formula	space group	case	method	remark	result
CaPtSi	P213	r2SCAN structure	PBEsol + Boltzmann transport with a constant mean free path	not checked against measurements	transverse orbital magnetoresistance Δρ/ρ (averaged over three axes, with field times mean free path at 100 T nm) 0.85 %; transverse orbital magnetoresistance Δρ/ρ (averaged over three axes, with field times mean free path at 1000 T nm) 39 %; longitudinal orbital magnetoresistance Δρ/ρ (averaged over three axes, with field times mean free path at 100 T nm) 0.38 %; longitudinal orbital magnetoresistance Δρ/ρ (averaged over three axes, with field times mean free path at 1000 T nm) 7.2 %
amorphous In-Ga-Zn oxide (In:Ga:Zn = 1:3:6)	-	O atom (bonded to 1 In and 2 Zn at 1.92 to 2.04 Å), defect-free, quenched sample 4	HSE06 on r2SCAN geometries	such values missed their lab check; a learned potential made the glass	quadrupole coupling C_Q of ¹⁷O 3.87 MHz